Simulation summary

Formula  Symmetry  Case  Method  Result  experiment
rock-salt LaS  Fm-3m  -  vdW-DF3-opt1  density of states within about 0.2 eV of the Fermi level 0.570 states/eV per atom; mean Fermi velocity 6.941 10⁵ m/s; shear modulus (Hill average) 42.36 GPa; Young's modulus (Hill average) 109.8 GPa; elastic constant C11 220.4 GPa; elastic constant C12 24.04 GPa  -
AsCuOPd  P4/nmm  +1.5% (001) biaxial strain  DFT-LDA  density of states within about 0.2 eV of the Fermi level 0.528 states/eV per atom  -
ScSi2  I4/mmm  -  HSE  density of states within about 0.2 eV of the Fermi level 0.654 states/eV per atom; mean Fermi velocity 6.637 10⁵ m/s  -
ordered Sr0.5Ca0.5N2  C2  under an applied pressure of 8 GPa  optB88-vdW  density of states within about 0.2 eV of the Fermi level 0.412 states/eV per atom  -
Cu3Au-type Pt3V  -  (001) in-plane biaxial strain of +3%, no out-of-plane cell relaxation  LDA (VWN)  density of states within about 0.2 eV of the Fermi level 1.183 states/eV per atom; spin polarisation near the Fermi level 75.09 %; largest spin moment on one atom 1.364 μB  unstrained Pt3V (phase not stated): ordered moment = 1 μB (for V, 1.7 K, atomically ordered)
ordered Sn0.5Si1.5GeC  Cm  under an applied pressure of 6 GPa  WC  density of states within about 0.2 eV of the Fermi level 0.221 states/eV per atom  -
PtS4Se2Ta2  C2/m  -  r2SCAN+D3(BJ)  density of states within about 0.2 eV of the Fermi level 0.138 states/eV per atom  -
CN3Nb3Ti  R3m  -1.5% (10-10) biaxial strain  GGA-PBEsol  density of states within about 0.2 eV of the Fermi level 0.387 states/eV per atom; energy relative to the unstrained cell 8.807 meV/atom; mean in-plane stress, positive in tension -9.020 GPa  -
InPd2Pt5  I4/mmm  -  SOGGA11  density of states within about 0.2 eV of the Fermi level 1.157 states/eV per atom  -
sulvanite-type Cu3NbTe4  -  -  r²SCAN  density of states within about 0.2 eV of the Fermi level 0.156 states/eV per atom  -
Ge4MoRu3  R3  -  HSE  density of states within about 0.2 eV of the Fermi level 0.393 states/eV per atom  -
InNi2Al  P4/mmm  -  GGA-PBEsol  density of states within about 0.2 eV of the Fermi level 0.450 states/eV per atom; mean Fermi velocity 6.374 10⁵ m/s; shear modulus (Hill average) 60.40 GPa; Young's modulus (Hill average) 159.9 GPa; elastic constant C11 200.0 GPa; elastic constant C12 132.0 GPa  -
HfSe3  Cmcm  -1% (010) biaxial strain  rev-vdW-DF2  density of states within about 0.2 eV of the Fermi level 0.179 states/eV per atom; energy relative to the unstrained cell 2.011 meV/atom; mean in-plane stress, positive in tension -1.139 GPa  -
BY  Cmcm  -  SCAN  density of states within about 0.2 eV of the Fermi level 0.629 states/eV per atom; mean Fermi velocity 4.239 10⁵ m/s  -
Au2Pb3  P63/mmc  -  r²SCAN  density of states within about 0.2 eV of the Fermi level 0.473 states/eV per atom  -
Al3Co3Nb2  P4mm  -  revTPSS  density of states within about 0.2 eV of the Fermi level 0.713 states/eV per atom  -
GaRhZr  P63/mmc  -  HISS  density of states within about 0.2 eV of the Fermi level 0.415 states/eV per atom; energy relative to the P-62m structure 103.8 meV/atom  -
ThSi2-type YSi2  I41/amd  -  HISS  density of states within about 0.2 eV of the Fermi level 0.308 states/eV per atom  -
NiAs-type NbS  P63/mmc  -2.25% uniaxial strain along [11-20], other dimensions held  optB88-vdW  density of states within about 0.2 eV of the Fermi level 0.685 states/eV per atom; mean Fermi velocity 5.070 10⁵ m/s; energy relative to the unstrained cell 6.181 meV/atom; uniaxial stress, positive in tension -5.984 GPa  -
B2Ga2N3Sb  P3m1  -  rev-vdW-DF2  density of states within about 0.2 eV of the Fermi level 0.176 states/eV per atom  -
OTi2Zr2  P4/mmm  -  BEEF-vdW  density of states within about 0.2 eV of the Fermi level 1.156 states/eV per atom; shear modulus (Hill average) 64.53 GPa; Young's modulus (Hill average) 167.1 GPa; elastic constant C11 223.0 GPa; elastic constant C12 78.14 GPa; elastic constant C13 102.2 GPa  -
ordered Ge0.8Si0.2C  R3m  -  OFR2  density of states within about 0.2 eV of the Fermi level 0.157 states/eV per atom  -
HfV6Mn2  C2/m  -  GGA-PBEsol  density of states within about 0.2 eV of the Fermi level 1.066 states/eV per atom; shear modulus (Hill average) 53.54 GPa; Young's modulus (Hill average) 147.5 GPa; Poisson's ratio (Hill average) 0.378; longitudinal speed of sound in a polycrystal 5.705 km/s; transverse speed of sound in a polycrystal 2.529 km/s  -
Au5Bi2CuGa2  P3m1  -  DFT-LDA  density of states within about 0.2 eV of the Fermi level 0.349 states/eV per atom  -
Al5HfRh2  Cm  -  HSE  density of states within about 0.2 eV of the Fermi level 0.348 states/eV per atom  -
B4Mn  Immm  -  r²SCAN  density of states within about 0.2 eV of the Fermi level 0.098 states/eV per atom; spin polarisation near the Fermi level -20.87 %; largest spin moment on one atom 0.690 μB  -
Au4Ti  I4/m  -  vdW-DF3-opt1  density of states within about 0.2 eV of the Fermi level 0.717 states/eV per atom  -
Au5Ir3  P4/mmm  fixed Ir3Rh5 cell  HSE  density of states within about 0.2 eV of the Fermi level 0.610 states/eV per atom  -
Mo2As3  C2/m  +1.6% biaxial strain in the (001) plane  MS-B86bl  density of states within about 0.2 eV of the Fermi level 0.410 states/eV per atom  -
Co3Ir3W2  P-6m2  -  MS0  density of states within about 0.2 eV of the Fermi level 0.405 states/eV per atom; spin polarisation near the Fermi level 4.62 %; largest spin moment on one atom 1.393 μB  -
Ag2Ca3Ga  P4/mmm  (100) in-plane biaxial strain of +2%, no out-of-plane cell relaxation  rev-vdW-DF2  density of states within about 0.2 eV of the Fermi level 0.619 states/eV per atom  -
CMgTi2  R-3m  +5.4% shear, axes [11-20] and [0001]  vdW-DF-cx  density of states within about 0.2 eV of the Fermi level 0.472 states/eV per atom; mean Fermi velocity 2.922 10⁵ m/s  -